According to r²SCAN+rVV10, IrSb [P63/mmc] has a work of adhesion W$_{ad}$ on MgO(001) (r2SCAN+rVV10) of 0.37 J m⁻².

According to r²SCAN+rVV10, CrNi$_8$ [I4/mmm, no. 139] has a work of adhesion W$_{ad}$ on MgO(001) (r2SCAN+rVV10) of 1.17 J m⁻², a γ$_{int}$ with MgO(001) (r2SCAN+rVV10) of 3.02 J m⁻² and a r2SCAN+rVV10 wetting ratio with MgO(001) of 0.20.

At the r²SCAN+rVV10 level, ThBC [P4122] shows a work of adhesion W$_{ad}$ on MgO(001) (r2SCAN+rVV10) of 0.78 J m⁻², a γ$_{int}$ with MgO(001) (r2SCAN+rVV10) of 2.38 J m⁻² and a r2SCAN+rVV10 wetting ratio with MgO(001) of 0.21.

At the r²SCAN+rVV10 level, Sc$_3$Te$_4$ [R3m, no. 160] shows a work of adhesion W$_{ad}$ on MgO(001) (r2SCAN+rVV10) of 0.32 J m⁻².

At the r²SCAN+rVV10 level, LaPtGe$_2$ [Immm, no. 71] (partner: MgO(001)) shows a work of adhesion W$_{ad}$ on MgO(001) (r2SCAN+rVV10) of 0.72 J m⁻², a r2SCAN+rVV10 wetting ratio with MgO(001) of 0.27 and a γ$_{int}$ with MgO(001) (r2SCAN+rVV10) of 1.86 J m⁻².

At the r²SCAN+rVV10 level, alpha-tantalum hemicarbide [P$\bar{3}$m1, no. 164] shows a work of adhesion W$_{ad}$ on MgO(001) (r2SCAN+rVV10) of 1.25 J m⁻², a γ$_{int}$ with MgO(001) (r2SCAN+rVV10) of 3.03 J m⁻² and a r2SCAN+rVV10 wetting ratio with MgO(001) of 0.21.

At the r²SCAN+rVV10 level, Pt$_2$PdSi [Cmcm, no. 63] shows a work of adhesion W$_{ad}$ on MgO(001) (r2SCAN+rVV10) of 0.93 J m⁻², a γ$_{int}$ with MgO(001) (r2SCAN+rVV10) of 2.16 J m⁻² and a r2SCAN+rVV10 wetting ratio with MgO(001) of 0.26.

At the r²SCAN+rVV10 level, Li$_2$ScZn$_4$ [I4/mmm, no. 139] shows a work of adhesion W$_{ad}$ on MgO(001) (r2SCAN+rVV10) of 0.89 J m⁻² and a r2SCAN+rVV10 wetting ratio with MgO(001) of 0.37.

At the r²SCAN+rVV10 level, Ni$_2$Pd$_{13}$ [P$\bar{1}$, no. 2] shows a work of adhesion W$_{ad}$ on MgO(001) (r2SCAN+rVV10) of 1.05 J m⁻², a γ$_{int}$ with MgO(001) (r2SCAN+rVV10) of 2.36 J m⁻² and a r2SCAN+rVV10 wetting ratio with MgO(001) of 0.25.

According to r²SCAN+rVV10, ScPt2Si [Cmcm] has a work of adhesion W$_{ad}$ on MgO(001) (r2SCAN+rVV10) of 1.04 J m⁻².

According to r²SCAN+rVV10, Sr$_6$CaH$_{12}$ [R$\bar{3}$, no. 148] has a work of adhesion W$_{ad}$ on MgO(001) (r2SCAN+rVV10) of 0.46 J m⁻², a γ$_{int}$ with MgO(001) (r2SCAN+rVV10) of 1.22 J m⁻² and a r2SCAN+rVV10 wetting ratio with MgO(001) of 0.56.

At the r²SCAN+rVV10 level, graphite (carbon) [P6$_3$/mmc, no. 194] shows a work of adhesion W$_{ad}$ on MgO(001) (r2SCAN+rVV10) of 0.36 J m⁻² and a γ$_{int}$ with MgO(001) (r2SCAN+rVV10) of 1.11 J m⁻².

According to r²SCAN+rVV10, dimolybdenum carbide [Pbcn, no. 60] has a work of adhesion W$_{ad}$ on MgO(001) (r2SCAN+rVV10) of 1.39 J m⁻², a γ$_{int}$ with MgO(001) (r2SCAN+rVV10) of 3.22 J m⁻² and a r2SCAN+rVV10 wetting ratio with MgO(001) of 0.21.

At the r²SCAN+rVV10 level, Hf2Ti3BN4 [C2/m] (partner: MgO(001)) shows a work of adhesion W$_{ad}$ on MgO(001) (r2SCAN+rVV10) of 2.33 J m⁻².